compound, symmetry, case, theory, result
MgPd3As, "Pnma, orthorhombic", -, r2SCAN+rVV10, bulk modulus K 115 GPa
vanadium monotelluride(001) slab, "P4/nmm, tetragonal", -, r2SCAN+rVV10, ionisation energy 4.97 eV
AgCuCdSiTe4, "I-4, tetragonal", -, DFT (r2SCAN), volume 29.7 A^3/atom
ordered Sc0.5In0.5N, "Pmc21, orthorhombic", -, hybrid DFT (HSE06), calculated Eg 2.81 eV
Ca2InSbO6, P21/c, -, DFT (r2SCAN), r2SCAN phonon thermal conductivity κph in the direction of best heat conduction at 300 K 5.28 W/mK
Ho2MgTiO6, P21/c, -, DFT (r2SCAN), "largest eigenvalue of κ_lat (r2SCAN, phonon BTE, T = 300 K) 5.24 W/mK"
zinc rhodate spinel, -, "temperature: 300, mass of: Zn, mass: 112.4", "Boltzmann equation in r2SCAN, with Zn's mass set to 112.4", "off-diagonal share of the phonon thermal conductivity at 300 K from r2SCAN Boltzmann transport with one atomic species assigned a different mass 1.11 %; r2SCAN BTE 4ph share of heat-carrying phonon scattering at T = 300 K with mass substitution on one element 4.5 %; mean free path above which phonons carry half of the heat at 300 K (Boltzmann transport equation, r²SCAN, altered mass for one element) 165.4 nm; r2SCAN phonon thermal conductivity in the a direction at 300 K from Boltzmann transport theory with one element's mass artificially altered 34.97 W/mK; b-axis lattice thermal conductivity at 300 K (BTE, r2SCAN) with the atomic mass of one element changed 34.97 W/mK; c-axis lattice thermal conductivity at 300 K from the Boltzmann transport equation in r2SCAN with the atomic mass of one element altered 34.97 W/mK"
La4Pd5Cu2, "P2/m, monoclinic", -, DFT (r2SCAN), shear modulus μ 24 GPa; elastic modulus (E) 66 GPa